Compound & Space group & Theory & Ag–Pd nearest-neighbor distance [angstrom] & Pd–Te nearest-neighbor distance [angstrom] \\
\hline
AgPdTe & F-43m & r²SCAN & 2.76 & 2.76 \\